DFT results

HISS run on one H trapped in an O vacancy in amorphous InGaZnO4, Fermi level at the conduction band minimum, against ½O2 and ½H2 (remark: a learned potential made the glass; not checked against measurements; some of its traps are shallow in r2SCAN, and may ionise in a larger cell) finished: standard deviation over sites of the formation energy (charge -1) = 0.47 eV
r²SCAN run on V_O defect in amorphous In2O3, Fermi level at the conduction band minimum, against ½O2 (remark: a learned potential made the glass; not checked against measurements; some of its traps are shallow in r2SCAN, and may ionise in a larger cell) finished: standard deviation over sites of the formation energy (charge 0) = 0.34 eV